When trigonal AlSiP (P3m1) ([0001] axis strained uniaxially by -4.5%) is calculated with PBEsol, the E(ε) − E(0) is 20.73 meV/atom and the longitudinal stress in uniaxial tension (+) or compression (−) is -7.121 GPa. When tetragonal AlTa4Si (I422) is calculated with HSE06 (remark: without LO-TO splitting), the highest phonon wavenumber at q = 0 (without LO–TO splitting) is 468 cm-1. We ran LDA on tetragonal NiRh2Ta (P4/mmm) and found that its density of electronic states g(E) within roughly 0.2 eV on either side of the Fermi level is 0.833 states/eV per atom and its avg. Fermi velocity v_F is 2.803 10⁵ m/s. We ran HSE06 on tetragonal ordered Mg0.5Zn0.5Se (P-4m2) (at 4 GPa) and found that its calculated min. direct gap is 3.156 eV. We ran PBEsol on orthorhombic ordered K0.6Li0.4I (Imm2) (remark: without LO-TO splitting) and found that its highest phonon wavenumber at q = 0 (without LO–TO splitting) is 338 cm-1. When monoclinic CdAg2SiSeTe3 (Cm) ((100) biaxial strain, ε = -1.2%) is calculated with mBJ, the calculated min. direct gap is 1.107 eV. We ran optB88-vdW on 3R-NbSe2 ((0001) biaxial strain, ε = +1%) and found that its calculated bandgap is 0.00 eV. In the lab, unstrained NbSe2 (P63/mmc) shows a band gap of 0 eV (a metal, no gap). We ran r²SCAN on monoclinic Ni6VTiSc4 (C2/m) (in the Sc4TiVPd6 lattice) and found that its density of electronic states g(E) within roughly 0.4 eV on either side of the Fermi level is 0.904 states/eV per atom. We ran r2SCAN+rVV10 on CoAl2 (P-62m) and found that its cell volume per atom is 12.7 Å3/atom. We ran MS1 on cubic Al2PtIr (Fm-3m) and found that its cell volume per atom is 13.8 Å3/atom. When orthorhombic NbTa5 (Cmmm) is calculated with HSE06 (remark: without LO-TO splitting), the highest phonon wavenumber at q = 0 (without LO–TO splitting) is 196 cm-1. We ran SevenNet-l3i5 (machine-learned potential) on Cu3Zn2Sb (P-3m1) (remark: without LO-TO splitting) and found that its highest phonon wavenumber at q = 0 (without LO–TO splitting) is 201 cm-1. When hexagonal GaTe (P63/mmc) (+3.6% shear strain between [11-20] and [1-100]) is calculated with rVV10, the wavenumber of the lowest-lying optical phonon at the Brillouin zone centre (negative if imaginary) is 16.10 cm-1. When tetragonal AlAuI4 (I-4) is calculated with LDA (VWN), the calculated bandgap is 2.15 eV. When PtPd2In (P4/mmm) is calculated with r²SCAN, the cell volume per atom is 16.0 Å3/atom. We ran TM on trigonal V4Ti2CN5 (P3m1) (remark: doubtful: it includes the strain energy of another functional's geometry) and found that its formation energy from the elements is -1.13 eV/atom. When tetragonal Cd3BeTe4 (I-42m) is calculated with LAK, the cell volume per atom is 33.4 Å3/atom. When Ti4Pt4Si3Ge (P-43m) is calculated with LDA, the orientationally averaged effective hole mass (harmonic average) is 0.739 m0, the G_VRH is 73.19 GPa, the Young's modulus (Voigt–Reuss–Hill average) is 194.1 GPa, the Γ-point frequency of the computational cell's topmost phonon branch is 368.2 cm-1, the mixing enthalpy with respect to F-43m TiPtGe and F-43m TiPtSi is -0.890 meV/atom and the polycrystalline Poisson's ratio ν (Hill average) is 0.326. When monoclinic Sr5BaSO3Te2 (Cm) is calculated with PBEsol, the calculated min. direct gap is 1.109 eV. When Rh2PdAl3 (P4/mmm) is calculated with r²SCAN, the cell volume per atom is 13.6 Å3/atom. When hexagonal VB2 (shear strain of +1.5% between the [0001] and [1-100] directions) is calculated with r²SCAN (remark: without LO-TO splitting), the highest phonon wavenumber at q = 0 (without LO–TO splitting) is 936 cm-1. We ran BEEF-vdW on cubic Hf4C3N (Pm-3m) and found that its density of electronic states g(E) within roughly 0.2 eV on either side of the Fermi level is 0.180 states/eV per atom. When trigonal ZnS (P3m1) (+2% equibiaxial strain in (11-20), other strain components zero) is calculated with Stillinger-Weber (force field), the E(ε) − E(0) is 7.553 meV/atom and the direction-averaged in-plane stress σ_ip (positive for tension) is 2.914 GPa. We ran r²SCAN on Ga2InSb2 (P-3m1) and found that its cell volume per atom is 27.5 Å3/atom. When monoclinic Cs5F4Cl (C2/m) is calculated with LDA (remark: doubtful), the conduction-band effective mass is 0.37 m0. We ran LDA on monoclinic GaCuBeSe3 (Cm) and found that its conduction-band effective mass is 0.09 m0. We ran r²SCAN on tetragonal PtMgLaGe2 (I-4m2) (in the SrMgPtGe2 lattice) and found that its density of electronic states g(E) within roughly 0.2 eV on either side of the Fermi level is 0.263 states/eV per atom, its ħω_p (directional average) is 3.907 eV, its Drude ħω_p (ab-plane component) is 4.037 eV, its intraband plasma energy for polarisation parallel to the c axis is 3.634 eV, its direction-averaged resistivity scaling figure of merit (ρ_0λ) is 22.23 10⁻¹⁶ Ω m² and its in-plane ρ_0 × λ (⊥ c) is 22.08 10⁻¹⁶ Ω m². We ran rVV10 on rhombohedral SnGeBi2S5 (R3m) and found that its cell volume per atom is 26.2 Å3/atom. When orthorhombic Au2RhRu (F222) is calculated with PBEsol, the cell volume per atom is 15.1 Å3/atom. We ran HLE17 on monoclinic YCs2SbTe4 (P2/m) (remark: doubtful) and found that its conduction-band effective mass is 0.34 m0. When trigonal Al2Hf4CB (P-3m1) is calculated with PET-MAD-S 1.6 (machine-learned potential) (remark: without LO-TO splitting), the highest phonon wavenumber at q = 0 (without LO–TO splitting) is 591 cm-1. When Pt2Co4AlGa5 (I4/mmm) is calculated with PBEsol, the density of electronic states g(E) within roughly 0.4 eV on either side of the Fermi level is 0.409 states/eV per atom.